PBEsol gives O at the Σ3 (112)[1$\bar{1}$0] symmetric tilt grain boundary of bcc Ta (one solute per 0.80 nm² of boundary area) (remark: the same calculation in r2SCAN missed its lab check) an E$_{seg}$ at the most stable segregation site, relative to an interstitial site in bulk Ta (negative if bound) of -0.35 eV.